Computed values

## MnPtGeO6 (space group P-31c)
r2SCAN + spin-orbit coupling results
orbital moment per Mn atom (M ∥ c): -0.006 μB
Mn orbital moment for magnetization along [1 −1 0]: 0.010 μB

## CdI2-type Cl2Ti
r2SCAN + spin-orbit coupling results
Ti orbital moment for magnetization along [0.50 1 −0.19]: -0.027 μB

## Mn6ScSi6 (space group P6/mmm, no. 191)
r2SCAN + spin-orbit coupling results
orbital moment per Mn atom (M ∥ c): 0.021 μB
local orbital moment on Mn for spin quantisation along the a axis: 0.015 μB

## Fe6Pd12Zn (space group R-3, no. 148)
r2SCAN + spin-orbit coupling results
orbital moment per Fe atom (M ∥ c): 0.052 μB
local orbital moment on Fe for spin quantisation along the a axis: 0.062 μB

## B2CrFe (space group Pmc2_1, no. 26)
r2SCAN + spin-orbit coupling results
orbital moment per Cr atom (M ∥ c): 0.005 μB
orbital moment per Fe atom (M ∥ c): 0.039 μB
local orbital moment on Cr for spin quantisation along the a axis: 0.008 μB
local orbital moment on Fe for spin quantisation along the a axis: 0.036 μB

## VMo3Se8 (space group P-6m2)
r2SCAN + spin-orbit coupling results
local orbital moment on V for spin quantisation along the a axis: 0.007 μB

## NiRh3 (space group Pmmm)
r2SCAN + spin-orbit coupling results
m_orb(Ni) for M ∥ b: 0.064 μB

## CrF6Zr (space group I4/mmm, no. 139)
r2SCAN + spin-orbit coupling results
Cr orbital moment for magnetization along [110]: -0.011 μB

## MnNiS3 (space group R-3, no. 148)
r2SCAN + spin-orbit coupling results
orbital moment per Mn atom (M ∥ c): 0.006 μB
local orbital moment on Mn for spin quantisation along the a axis: 0.004 μB

## Au4InTi3 (space group P4/mmm, no. 123)
r2SCAN + spin-orbit coupling results
orbital moment per In atom (M ∥ c): 0.001 μB
Au orbital moment for magnetization along [110]: -0.001 μB
In orbital moment for magnetization along [110]: -0.004 μB

## K4O4Rh (space group C2/m, no. 12)
r2SCAN + spin-orbit coupling results
Rh orbital moment for magnetization along [−0.89 −0.01 1]: 0.000 μB
O orbital moment for magnetization along [−0.89 −0.01 1]: 0.010 μB
Rh orbital moment for magnetization along [0.57 −0.12 1]: 0.086 μB
O orbital moment for magnetization along [0.57 −0.12 1]: 0.001 μB

## WCo2Pt (space group I-4m2)
r2SCAN + spin-orbit coupling results
orbital moment per W atom (M ∥ c): 0.067 μB
orbital moment per Pt atom (M ∥ c): -0.002 μB
local orbital moment on W for spin quantisation along the a axis: 0.008 μB
local orbital moment on Pt for spin quantisation along the a axis: 0.017 μB

## CrO6RuSr2 (space group C2/m, no. 12)
r2SCAN + spin-orbit coupling results
m_orb(Ru) for M ∥ b: -0.015 μB
Cr orbital moment for magnetization along [1 0 0.91]: -0.026 μB
Ru orbital moment for magnetization along [1 0 0.91]: -0.014 μB

## B2Mn2Sc (space group I4/mmm, no. 139)
r2SCAN + spin-orbit coupling results
orbital moment per Mn atom (M ∥ c): 0.008 μB
local orbital moment on Mn for spin quantisation along the a axis: 0.006 μB

## FeIr2Ta (space group P4/mmm, no. 123)
r2SCAN + spin-orbit coupling results
local orbital moment on Fe for spin quantisation along the a axis: 0.059 μB

## MnNbPd6 (space group P4/mmm, no. 123)
r2SCAN + spin-orbit coupling results
orbital moment per Mn atom (M ∥ c): 0.014 μB
local orbital moment on Mn for spin quantisation along the a axis: 0.013 μB